DFT results

We ran DFT-PBEsol on amorphous Ru36Al54O10 (melt-quenched) (remark: its elements have begun to separate, so it may depend on the cell's size; a learned potential made the glass) and found that its closest O···O contact is 2.44 Å, its minimum O–Ru nearest-neighbour separation is 2.21 Å, its minimum O–Al nearest-neighbour separation is 1.74 Å, its closest Ru···Ru contact is 2.33 Å, its minimum Ru–Al nearest-neighbour separation is 2.30 Å and its closest Al···Al contact is 2.49 Å.